indium zinc oxide (amorphous, 5 In per 1 Zn), O atom (bonded to 3 In and 1 Zn; to 3 In without the defect; 2.93 Å from the defect) at interstitial H (charge -1; as a hydroxyl; nearest metals In at 2.6 Å, In at 2.6 Å, In at 2.7 Å, Zn at 2.9 Å and In at 2.9 Å)
functional: HSE06 on r2SCAN geometries
remark: such values missed their lab check; a learned potential made the glass; it may ionize in a larger cell; metals trap two of the electrons, and in HSE06 such forms are almost never as stable as charge +1; includes a lasting rearrangement of the glass
quadrupole coupling C_Q of ¹⁷O: -2.21 MHz